YRh3Cu2 [P6/mmm]; r2SCAN; ε2 at 3 eV excluding the intraband (Drude) term 11; ε2 at 5 eV excluding the intraband (Drude) term 6.0
TiAc₄O₄Se₄ [C2/m]; r2SCAN with spin–orbit coupling; r2SCAN gap with SOC 0.80 eV
CaSO3 [P21/c]; r2SCAN; electron band mass 2.50 m_e
BaZnF6 [R-3m]; r2SCAN; effective mass of conduction electrons within the a–b plane 7.7 m_e
Ba3Sc2ZrO9 [P-3m1]; r2SCAN; formation energy per atom -3.23 eV/atom
Ga₂AgPdSr [P4/nmm]; r2SCAN; atomic volume 21.0 Å^3/atom
C₁₀H₆Cd₂O₁₀ [C2/c]; r2SCAN+rVV10; formation energy per atom -0.83 eV/atom
NbTa₃Se₂ [P4mm]; r2SCAN+rVV10; 5d-projected electron count per Ta site in the occupied bands 4.0; occupied Ta 5d band center relative to the Fermi level -2.54 eV; 4d-projected electron count per Nb site in the occupied bands 4.3; occupied Nb 4d band center relative to the Fermi level -2.95 eV; 4p-projected electron count per Se site in the occupied bands 4.3; occupied Se 4p band center relative to the Fermi level -5.01 eV